[MEAM (force field)] PtCu8 (space group I4/mmm, tetragonal): volume = 12.2 Å^3/atom
[r2SCAN] Cs3MnI5 (space group I4/mcm, tetragonal), neutral vacant iodine site (Va_I) (next to 6 Cs), 36-atom cell, from the pure elements: formation energy E_f = 3.36 eV
[LDA] ZnSnSb2 (space group I-42d), V substituting for Sn, 25% V (remark: doubtful: the moment doesn't fit the electron count, so bands are partly filled on this k-mesh): net spin magnetic moment per cell = 1.349 μB, highest spin magnetic moment among all atomic sites = 1.517 μB
[PBEsol] MoRu2Si (space group P4/mmm), (110) surface, 4.0 Å film: work function = 4.80 eV
[r2SCAN] ScOBr, Zr substituting for Sc in a sheet, 1 in 8: calculated width of the largest electronic gap close to E_F = 3.232 eV, calculated energy of the lowest unoccupied state relative to the highest occupied state = 0.277 eV
[r2SCAN] TiRh3(10-10) surface (space group P6_3/mmc, hexagonal), 9.4 Å film: DOS near E_F (about ±0.2 eV) = 0.837 states/eV per atom
[PBEsol] BeCu2Br4 (space group I-42m), Te substituting for Br, 1 in 20: energy of substitution = 1.86 eV
[PET-MAD-S 1.6 (machine-learned potential)] AuZn5(010) surface (space group P2_1/m, monoclinic), 8.0 Å film (remark: doubtful): surface energy = 0.91 J/m2
[BLYP] Ti3C (space group Immm, orthorhombic): calculated bandgap energy = 0.00 eV
[LDA] SrMg2Sn2 (space group P4/nmm, tetragonal): DOS near E_F (about ±0.2 eV) = 0.202 states/eV per atom
[SOGGA] BaSrZn2 (space group R3m), neutral Zn vacancy (site 1 of 2), 28-atom cell, from the pure elements (remark: doubtful: it includes the strain energy of another functional's geometry): formation energy E_f = 0.88 eV
[r2SCAN] Cr12Ga2Sn (space group I4/m, tetragonal): DOS near E_F (about ±0.4 eV) = 0.612 states/eV per atom, mixing energy relative to Cr4Sn and Cr4Ga in the I4/m structure = 0.975 meV/atom
[PBEsol] W2MoAl3N6 (space group P3m1), neutral Al vacancy (site 2 of 3), 48-atom cell (remark: doubtful): net spin magnetic moment per cell = 1.459 μB, highest spin magnetic moment among all atomic sites = 0.361 μB
[HSE06] ReO3-type ScF3 (remark: doubtful): directional harmonic mean hole mass ⟨1/m_h*⟩⁻¹ = 3.276 m₀
[PBEsol] SrCa2Au(010) surface (space group Pnma, orthorhombic), 9.9 Å film: work function = 2.67 eV
[MACE-MPA-0 (machine-learned potential)] V2FePt5 (space group Cmmm, orthorhombic): enthalpy of formation = -0.46 eV/atom
[r2SCAN] MgS2(001) surface (space group Pa-3, cubic), 15.2 Å film: calculated minimum direct energy gap = 2.896 eV
[r2SCAN+rVV10] NiAu3As8 (space group R-3, rhombohedral): DOS near E_F (about ±0.4 eV) = 0.406 states/eV per atom
[LDA] NiSi(100) surface (space group Pmmn, orthorhombic), 7.4 Å film: work function = 4.90 eV [measured: NiSi (Pnma): work function 4.82 eV]
[PBEsol] CaLa2SnN (space group P4/mmm), neutral La vacancy, 30-atom cell: DOS near E_F (about ±0.4 eV) = 0.373 states/eV per atom
[r2SCAN] K3LaF6 (space group C2/m, monoclinic): enthalpy of formation = -3.51 eV/atom
[r2SCAN] Ag2Cu7(11-20) surface (space group P-31m, trigonal), 4.6 Å film: DOS near E_F (about ±0.2 eV) = 0.382 states/eV per atom
[r2SCAN] ZnVO3 (space group P-1), (001) surface, 19.9 Å film: electron affinity χ = 4.44 eV
[PBEsol] RuPdGaAl (space group F-43m), Zn substituting for Ga, 1 in 8: DOS near E_F (about ±0.4 eV) = 0.317 states/eV per atom